{"compound": "wurtzite AlN", "space_group": "P6_3mc", "system": "W dopant on an Al site, spin-1/2 center with charge +2, near-Cs symmetry", "method": "hybrid DFT (HSE06)", "total net spin on aluminum atoms [electrons]": 0.08, "total net spin on nitrogen atoms [electrons]": 0.21, "total net spin on tungsten atoms [electrons]": 0.71}
{"compound": "m-HfO2", "system": "defect pair of an Al dopant on a Hf site and a Li interstitial defect, +1 charge state, S = 1/2, symmetry close to C1", "method": "DD-PBE0 on HSE06 geometries", "total net spin on aluminum atoms [electrons]": -0.01, "total net spin on hafnium atoms [electrons]": -0.02, "total net spin on lithium atoms [electrons]": 0.00, "total net spin on oxygen atoms [electrons]": 1.02}
{"compound": "HfZrO4", "space_group": "Pc", "system": "Al on Hf's site next to N on O's site, polar orthorhombic phase, Hf and Zr in alternate (001) planes, charge +3, spin 1/2, on the O site with 2 Hf and 1 Zr at a mean 2.11 Å, about C1 symmetry", "method": "r2SCAN on HSE06 geometries", "total net spin on aluminum atoms [electrons]": 0.01, "total net spin on hafnium atoms [electrons]": 0.00, "total net spin on nitrogen atoms [electrons]": 0.56, "total net spin on oxygen atoms [electrons]": 0.40, "total net spin on zirconium atoms [electrons]": 0.02}
{"compound": "theta-Al2O3", "space_group": "C2/m", "system": "N on O's site next to interstitial H, charge +1, spin 1/2, on the O site with 3 Al at a mean 1.79 Å, about C1 symmetry", "method": "r2SCAN on HSE06 geometries", "remark": "this charge is never the stable one", "total net spin on aluminum atoms [electrons]": 0.00, "total net spin on hydrogen atoms [electrons]": 0.00, "total net spin on nitrogen atoms [electrons]": 0.84, "total net spin on oxygen atoms [electrons]": 0.16}
{"compound": "hexagonal GaN", "system": "defect pair of an Al dopant on a Ga site and a F interstitial defect, spin-1/2 center with charge 0, near-Cs symmetry", "method": "PBEsol on HSE06 geometries", "remark": "this charge is never the stable one", "total net spin on aluminum atoms [electrons]": 0.00, "total net spin on fluorine atoms [electrons]": 0.09, "total net spin on gallium atoms [electrons]": 0.01, "total net spin on nitrogen atoms [electrons]": 0.90}
{"compound": "h-BN", "space_group": "P63/mmc", "system": "Al on B's site next to O on N's site, at the measured lattice, charge 0, spin 1/2, about Cs symmetry", "method": "hybrid DFT (HSE06)", "total net spin on aluminum atoms [electrons]": 0.26, "total net spin on boron atoms [electrons]": 0.42, "total net spin on nitrogen atoms [electrons]": 0.26, "total net spin on oxygen atoms [electrons]": 0.06}
{"compound": "cubic Y2O3", "space_group": "Ia-3", "system": "defect pair of an Al dopant on an Y site and a Ge dopant on an Y site, q = 0, S = 1/2, 6-fold and 6-fold coordinated Y sites with mean O–Y distances of 2.28 and 2.28 Å, approximate C1 symmetry", "method": "r2SCAN on HSE06 geometries", "remark": "this charge is never the stable one", "total net spin on aluminum atoms [electrons]": 0.00, "total net spin on germanium atoms [electrons]": 0.48, "total net spin on oxygen atoms [electrons]": 0.48, "total net spin on yttrium atoms [electrons]": 0.03}
{"compound": "diamond (C)", "system": "defect pair of substitutional Al and substitutional B, S = 1/2 center, net charge -1, symmetry ~C3v", "method": "PBEsol on HSE06 geometries", "total net spin on aluminum atoms [electrons]": 0.16, "total net spin on boron atoms [electrons]": 0.42, "total net spin on carbon atoms [electrons]": 0.42}